Al5Mo (R-3c), stoichiometric crystal by r2SCAN + transition-state theory with r2SCAN vibrations (remark: this method missed its lab check on diffusion in compounds; a lower path may exist) -> Arrhenius activation energy at 300 °C of the net-transport (not tracer) diffusivity of Mo (along c) 5.48 eV, log10 of the net-transport (not tracer) diffusivity of Mo in cm²/s at 100 °C (along c) -72.1, log10 of the net-transport (not tracer) diffusivity of Mo in cm²/s at 300 °C (along c) -46.3, log10 of the net-transport (not tracer) diffusivity of Mo in cm²/s at 400 °C (along c) -39.1, prefactor of the net-transport (not tracer) diffusivity of Mo (along c) 80 cm²/s, activation volume of the net-transport (not tracer) diffusivity of Mo (along c) 0.44 atomic volumes